{"compound": "gallium oxyhydroxide", "space_group": "P2_1/m", "method": "r2SCAN+rVV10", "magnetic moment [μB/atom]": 0.0}
{"compound": "BiPoBr", "space_group": "R-3m", "method": "rev-vdW-DF2", "magnetic moment [μB/atom]": 0.0}
{"compound": "LiMg2In2", "space_group": "Cmmm", "method": "DFT (r2SCAN)", "magnetic moment [μB/atom]": 0.0}
{"compound": "cubic CdO2", "space_group": "Pa-3", "method": "DFT (r2SCAN)", "magnetic moment [μB/atom]": 0.0}